DFT results

With r2SCAN on HSE06 geometries, we obtain for vanadium at the titanium position in anatase (titania) (charge 0, spin 1/2, about Cs symmetry, nucleus: Ti with 6 O at 1.90 to 1.99 Å, 3.01 Å from the atom with the most spin, mean of 2 alike) (remark: not checked against measurements) a CQ(⁴⁷Ti) of 4.51 MHz.

With DD-PBE0 on HSE06 geometries, we obtain for Os on Ti's site in tetragonal SrTiO3 (I4/mcm) (charge +2, spin 1, about C1 symmetry, nucleus: Ti with 6 O at 1.88 to 2.01 Å, 3.94 Å from the atom with the most spin) (remark: not checked against measurements; some of the distortion may be the host's own) a CQ(⁴⁷Ti) of 9.62 MHz.

Calculations on the nitrogen–titanium complex (N_O–Ti_Hf) in monoclinic hafnium dioxide (P21/c) (charge 0, spin 1/2, on the O site with 3 Hf at a mean 2.08 Å, about C1 symmetry, nucleus: Ti with 6 O at 1.87 to 2.29 Å and 1 N at 1.95 Å, part of the defect, 1.95 Å from the atom with the most spin) with r2SCAN on HSE06 geometries (remark: not checked against measurements; this charge is never the stable one) yield a CQ(⁴⁷Ti) of -28.7 MHz.